DFT results

amorphous Si3N4 with 4.3 NH2 and 4.3 NH per nm², reaction N-H* + ZrCl4 → N-ZrCl3* + HCl, 1.16 nm² cell by ωB97M-V//r2SCAN+rVV10 (remark: r2SCAN+rVV10 missed its lab check on barriers; an unconfirmed saddle; its edge-sharing tetrahedra may be unusually reactive; one patch of a glass that a learned potential made; the slab has a lower form) → energy barrier with respect to the adsorbed state 1.33 eV, apparent barrier (transition state vs. separated reactants) -0.95 eV
SiO₂(101) (α-cristobalite, 4.9 single silanols/nm²), band of the O-H stretch of hydrogen-bonded OH bonded to Si (the higher in wavenumber of 2 such; one mode per cell) at the reacting site after the step Hf-O-H* + SiCl4 → Hf-O-SiCl3* + HCl (earlier: HfCl4 binds at O-H and loses Cl as HCl, then H2O replaces the grafted group's Cl with OH, releasing HCl (three times)), lateral cell size 1.6 nm² by rev-vdW-DF2 (remark: such values missed their lab check in r2SCAN+rVV10; the product may have lower forms) → ν̃_harm 3340 1/cm
sulfur substituting for nitrogen at the 180-degree domain wall on (112̄0) in wurtzite AlN, inversion domain boundary of armchair type, q = +1, areal defect density 1/(107 Å²) by PBEsol on r2SCAN+rVV10 geometries (remark: not checked against measurements; uncorrected for its images' field, which can attract the wall) → energy of attraction between the defect and the domain wall (negative if they repel) 0.036 eV, absolute energy difference between the two domains 0.000 eV
CH₃CH₂CH₂CH₂ on Rh(111) by rev-vdW-DF2 (remark: this method missed its lab check) → formation energy w.r.t. CH₄(g) + H₂(g) 1.97 eV